Simulation summary

DFT (r2SCAN) run on amorphous In-Ga-Zn oxide (In:Ga:Zn = 1:1:2), O atom (bonded to 2 In and 2 Zn at 1.92 to 2.24 Å), defect-free, quenched sample 2 (remark: such values missed their lab check; a learned potential made the glass) finished: ¹⁷O QCC (C_Q) = -1.57 MHz, ηQ = 0.49
r2SCAN with semicore states run on a-InGaZnO4, O atom (bonded to 3 In and 1 Zn at 2.04 to 2.20 Å), defect-free, melt-quenched sample 3 (remark: such values missed their lab check; a learned potential made the glass) finished: ¹⁷O QCC (C_Q) = 1.68 MHz
DFT (r2SCAN) run on amorphous InGaZnO_x (In/Ga/Zn molar ratio 1/3/2), O atom (bonded to 2 Ga and 1 Zn; 3.09 Å from the defect) at an O vacancy (charge +2; the missing O was bonded to 1 In and 3 Ga; nearest metals Ga at 2.2 Å, In at 2.3 Å, Ga at 2.5 Å, Ga at 2.6 Å and Ga at 3.0 Å) (remark: such values missed their lab check; a learned potential made the glass) finished: ¹⁷O QCC (C_Q) = 5.62 MHz, ηQ = 0.63
DFT (r2SCAN) run on amorphous In-Zn-O with In:Zn = 2:1, O atom (bonded to 4 In at 2.10 to 2.27 Å), defect-free, melt-quenched sample 1 (remark: such values missed their lab check; a learned potential made the glass) finished: ¹⁷O QCC (C_Q) = -1.83 MHz, ηQ = 0.57
DFT (r2SCAN) run on amorphous InGaZnO_x (In/Ga/Zn molar ratio 5/1/6), O atom (bonded to 3 In and 1 Ga; 3.90 Å from the defect) at interstitial H (charge +1; as a hydroxyl; nearest metals Zn at 2.4 Å, Zn at 2.5 Å, In at 2.5 Å, Zn at 2.5 Å and Ga at 2.6 Å) (remark: such values missed their lab check; a learned potential made the glass) finished: ¹⁷O QCC (C_Q) = 2.49 MHz, ηQ = 0.27
r2SCAN with semicore states run on amorphous InGaZnO_x (In/Ga/Zn molar ratio 3/2/1), O atom (bonded to 2 In and 1 Zn at 1.94 to 2.10 Å), defect-free, melt-quenched sample 2 (remark: such values missed their lab check; a learned potential made the glass) finished: ¹⁷O QCC (C_Q) = 5.31 MHz
HSE06 on r2SCAN geometries run on amorphous In-Ga-O with In:Ga = 3:1, O atom (bonded to 4 In at 2.04 to 2.30 Å), defect-free, melt-quenched sample 4 (remark: such values missed their lab check; a learned potential made the glass) finished: ¹⁷O QCC (C_Q) = -3.14 MHz
HSE06 on r2SCAN geometries run on amorphous InGaZnO_x (In/Ga/Zn molar ratio 3/1/2), O atom (bonded to 3 In and 1 Zn; 2.97 Å from the defect) at an O vacancy holding one H (charge +1; as H on metal; the missing O was bonded to 3 In and 1 Zn; nearest metals Zn at 1.8 Å, In at 2.1 Å, In at 2.5 Å, In at 2.6 Å and Zn at 3.6 Å) (remark: such values missed their lab check; a learned potential made the glass) finished: ¹⁷O QCC (C_Q) = 1.72 MHz
DFT (r2SCAN) run on amorphous InGaZnO_x (In/Ga/Zn molar ratio 2/1/1), O atom (neighbours Zn at 1.86 Å (which has 3 O), In at 2.19 Å (5 O), In at 2.28 Å (5 O), In at 2.47 Å (6 O); 3.86 Å from the defect) at an O vacancy (charge 0; the missing O was bonded to 3 In and 1 Ga; nearest metals In at 1.5 Å, In at 1.9 Å, Ga at 2.4 Å, In at 2.8 Å and Zn at 3.2 Å) (remark: such values missed their lab check; a learned potential made the glass; includes a lasting rearrangement of the glass) finished: ¹⁷O QCC (C_Q) = -1.90 MHz, ηQ = 0.77
HSE06 on r2SCAN geometries run on amorphous InGaZnO_x (In/Ga/Zn molar ratio 1/3/6), O atom (bonded to 2 Ga and 2 Zn; 2.65 Å from the defect) at an O vacancy holding one H (charge -1; as H on metal; the missing O was bonded to 2 Ga and 1 Zn; nearest metals Ga at 1.8 Å, Zn at 2.0 Å, Ga at 2.4 Å, Zn at 2.5 Å and Zn at 3.1 Å) (remark: such values missed their lab check; a learned potential made the glass; it may ionize in a larger cell; metals trap two of the electrons, and in HSE06 such forms are almost never as stable as charge +1; the sign means little, as η is near 1) finished: ¹⁷O QCC (C_Q) = -4.18 MHz
HSE06 on r2SCAN geometries run on amorphous In-Ga-Zn oxide (In:Ga:Zn = 2:1:3), O atom (bonded to 1 Ga and 3 Zn at 1.88 to 2.06 Å), defect-free, quenched sample 1 (remark: such values missed their lab check; a learned potential made the glass) finished: ¹⁷O QCC (C_Q) = -1.62 MHz
DFT (r2SCAN) run on a-In2O3, O atom (bonded to 4 In at 2.09 to 2.23 Å), defect-free, melt-quenched sample 4 (remark: such values missed their lab check; a learned potential made the glass; the sign means little, as η is near 1) finished: ¹⁷O QCC (C_Q) = 0.89 MHz, ηQ = 0.90
DFT (r2SCAN) run on amorphous InGaZnO_x (In/Ga/Zn molar ratio 2/2/1), O atom (bonded to 2 In and 1 Ga at 1.79 to 2.21 Å), defect-free, melt-quenched sample 5 (remark: such values missed their lab check; a learned potential made the glass) finished: ¹⁷O QCC (C_Q) = 4.03 MHz, ηQ = 0.71
DFT (r2SCAN) run on amorphous In-Ga-Zn oxide (In:Ga:Zn = 1:2:1), O atom (bonded to 1 Ga and 3 Zn; 3.62 Å from the defect) at interstitial H (charge +1; as a hydroxyl; nearest metals Ga at 2.4 Å, Ga at 2.4 Å, Zn at 2.4 Å, Ga at 2.7 Å and Zn at 2.8 Å) (remark: such values missed their lab check; a learned potential made the glass) finished: ¹⁷O QCC (C_Q) = -2.27 MHz, ηQ = 0.26
DFT (r2SCAN) run on amorphous In-Ga-Zn oxide (In:Ga:Zn = 2:3:1), O atom (bonded to 2 In and 1 Ga; to 3 In and 1 Ga without the defect; 2.12 Å from the defect) at an O vacancy holding two H (charge +2; as one H on metal and a hydroxyl; the missing O was bonded to 1 In and 2 Ga; nearest metals Ga at 2.0 Å, In at 2.0 Å, Ga at 2.5 Å, Zn at 3.5 Å and Ga at 3.5 Å) (remark: such values missed their lab check; a learned potential made the glass; the sign means little, as η is near 1) finished: ¹⁷O QCC (C_Q) = 4.69 MHz, ηQ = 0.94